Computed values

ScV2O6 (No. 2), double counting: following, bands: r2scan, kelvin: 600, wavelength: 633 | r²SCAN+DMFT at 600 K with no U on the anions | DMFT reflectance at 633 nm: 16 % | α_DMFT(λ = 633 nm): 1.0 per μm | threshold energy hν for an absorption coefficient of 5 per μm (insulator, DMFT): 0.7 eV | fraction of incident solar energy absorbed by the 200 nm insulating layer in DMFT: 48 %